DFT results

| compound | space group | functional | effective mass of electrons [mₑ] |
|---|---|---|---|
| Br6Ca2Cd | C2/m | r²SCAN+rVV10 | 0.44 |